{"compound": "Cr-Rh-Cu-Ga compound CrRh4CuGa2", "space_group": "P4/mmm, No. 123", "method": "r2SCAN+SOC", "m_orb(Cr) for M ∥ a [Bohr magnetons]": 0.001, "mL(Cr) with spins along the c direction [Bohr magnetons]": 0.005}
{"compound": "Hf-Cr-Al compound Hf2CrAl3", "space_group": "P63/mmc, No. 194", "method": "r2SCAN+SOC", "mL(Hf) with spins along the c direction [Bohr magnetons]": -0.057, "m_orb(Hf) for M ∥ a [Bohr magnetons]": -0.049}
{"compound": "brownmillerite Ca2MnFeO5", "method": "r2SCAN+SOC", "Fe orbital moment for magnetization along the b axis [Bohr magnetons]": 0.017, "m_orb(Mn) for M ∥ a [Bohr magnetons]": -0.002, "m_orb(Fe) for M ∥ a [Bohr magnetons]": 0.018}
{"compound": "MgCoSn", "space_group": "P4/nmm", "method": "r2SCAN+SOC", "orbital magnetic moment of cobalt with spins along [1 −1 0] [Bohr magnetons]": 0.087, "orbital magnetic moment of cobalt with spins along [110] [Bohr magnetons]": 0.065}
{"compound": "hafnium iron phosphide (HfFe6P4)", "space_group": "P-6m2, No. 187", "method": "r2SCAN+SOC", "mL(Hf) with spins along the c direction [Bohr magnetons]": -0.014, "m_orb(Hf) for M ∥ a [Bohr magnetons]": -0.009}
{"compound": "MnNi4Si", "space_group": "C2/m", "method": "r2SCAN+SOC", "Mn orbital moment for magnetization along the b axis [Bohr magnetons]": 0.017, "μ_orb of Mn (spins ∥ [0.48 0 1]) [Bohr magnetons]": 0.017}
{"compound": "Ni-Rh-Zn compound Ni6RhZn", "space_group": "P4/mmm, No. 123", "method": "r2SCAN+SOC", "mL(Rh) with spins along the c direction [Bohr magnetons]": 0.058, "m_orb(Rh) for M ∥ a [Bohr magnetons]": 0.071}
{"compound": "vanadium dibromide", "space_group": "P-3m1, No. 164", "method": "r2SCAN+SOC", "μ_orb of V (spins ∥ [0.45 0.91 1]) [Bohr magnetons]": -0.005}
{"compound": "nickel titanium sulfide (NiTi2S4)", "space_group": "C2/m, No. 12", "method": "r2SCAN+SOC", "orbital magnetic moment of nickel with spins along [2 0 −1] [Bohr magnetons]": 0.054, "orbital magnetic moment of titanium with spins along [2 0 −1] [Bohr magnetons]": -0.005}
{"compound": "La-Mg-Co-Pd compound La2Mg4CoPd", "space_group": "Amm2, No. 38", "method": "r2SCAN+SOC", "m_orb(Co) for M ∥ a [Bohr magnetons]": 0.078, "m_orb(Pd) for M ∥ a [Bohr magnetons]": 0.001}
{"compound": "Co-Pd-Au compound CoPd6Au", "space_group": "P4/mmm, No. 123", "method": "r2SCAN+SOC", "mL(Au) with spins along the c direction [Bohr magnetons]": 0.018, "m_orb(Au) for M ∥ a [Bohr magnetons]": 0.007}
{"compound": "Y-Fe-Co-Ni compound Y3Fe6Co2Ni", "space_group": "R-3m, No. 166", "method": "r2SCAN+SOC", "mL(Fe) with spins along the c direction [Bohr magnetons]": 0.050, "m_orb(Fe) for M ∥ a [Bohr magnetons]": 0.050}
{"compound": "chromium tantalum selenide (CrTa2Se6)", "space_group": "C2/m, No. 12", "method": "r2SCAN+SOC", "μ_orb of Cr (spins ∥ [0.39 0 1]) [Bohr magnetons]": 0.000, "μ_orb of Ta (spins ∥ [0.39 0 1]) [Bohr magnetons]": -0.017, "orbital magnetic moment of chromium with spins along [2 0 −3] [Bohr magnetons]": 0.011, "orbital magnetic moment of tantalum with spins along [2 0 −3] [Bohr magnetons]": -0.016}
{"compound": "Lu2MnO2Se2", "space_group": "P-4m2, No. 115", "method": "r2SCAN+SOC", "mL(Mn) with spins along the c direction [Bohr magnetons]": 0.013, "m_orb(Mn) for M ∥ a [Bohr magnetons]": 0.017}
{"compound": "MnGe6Se8", "space_group": "R-3, No. 148", "method": "r2SCAN+SOC", "mL(Mn) with spins along the c direction [Bohr magnetons]": 0.028, "m_orb(Mn) for M ∥ a [Bohr magnetons]": 0.029}
{"compound": "Pd-Au compound Pd5Au", "space_group": "C2/m, No. 12", "method": "r2SCAN+SOC", "orbital magnetic moment of gold with spins along [401] [Bohr magnetons]": 0.031}
{"compound": "La-Zr-Fe compound La2ZrFe9", "space_group": "R-3m, No. 166", "method": "r2SCAN+SOC", "mL(Zr) with spins along the c direction [Bohr magnetons]": -0.031, "m_orb(La) for M ∥ a [Bohr magnetons]": -0.013, "m_orb(Zr) for M ∥ a [Bohr magnetons]": -0.026}
{"compound": "strontium magnesium ruthenium oxide (Sr3MgRu2O9)", "space_group": "P-3m1, No. 164", "method": "r2SCAN+SOC", "mL(Ru) with spins along the c direction [Bohr magnetons]": -0.017, "m_orb(Ru) for M ∥ a [Bohr magnetons]": -0.016}
{"compound": "Rh3Pd2Pt4", "space_group": "C2/m", "method": "r2SCAN+SOC", "μ_orb of Pd (spins ∥ [0.11 0 1]) [Bohr magnetons]": 0.029, "Pd orbital moment for magnetization along the b axis [Bohr magnetons]": 0.019}
{"compound": "Pd-Pt compound Pd2Pt", "space_group": "I4/mmm, No. 139", "method": "r2SCAN+SOC", "mL(Pd) with spins along the c direction [Bohr magnetons]": 0.034, "mL(Pt) with spins along the c direction [Bohr magnetons]": 0.086, "m_orb(Pd) for M ∥ a [Bohr magnetons]": 0.014, "m_orb(Pt) for M ∥ a [Bohr magnetons]": 0.151}
{"compound": "Ba3Fe2InO8", "space_group": "P-3m1", "method": "r2SCAN+SOC", "μ_orb of Fe (spins ∥ [0.50 1 −0.24]) [Bohr magnetons]": 0.001, "m_orb(Fe) for M ∥ a [Bohr magnetons]": 0.005}
{"compound": "Hf-Co-Rh-Pt compound HfCoRhPt", "space_group": "Pmmm, No. 47", "method": "r2SCAN+SOC", "mL(Rh) with spins along the c direction [Bohr magnetons]": 0.022, "mL(Pt) with spins along the c direction [Bohr magnetons]": 0.010}
{"compound": "Mn-Zn-Sn compound MnZnSn4", "space_group": "I4/mcm, No. 140", "method": "r2SCAN+SOC", "mL(Mn) with spins along the c direction [Bohr magnetons]": 0.032, "m_orb(Mn) for M ∥ a [Bohr magnetons]": 0.034}
{"compound": "CrZn8", "space_group": "I4/mmm", "method": "r2SCAN+SOC", "mL(Cr) with spins along the c direction [Bohr magnetons]": -0.015, "m_orb(Cr) for M ∥ a [Bohr magnetons]": -0.018}